Within DFT-r2SCAN, ScNbN₂ (P6₃/mmc, hexagonal) is found to have a formation energy of -1.88 eV atom⁻¹.
Sc₄HfN₅ (Immm, orthorhombic) was studied in DFT-r2SCAN, where its formation energy equals -2.19 eV atom⁻¹.
MgGa2SnN4 (I-4) was studied in DFT-r2SCAN, where its formation energy equals -0.54 eV atom⁻¹.
Within r²SCAN+U, Ba₂GeO₄ (I4/mmm, tetragonal) is found to have a formation energy of -2.65 eV atom⁻¹.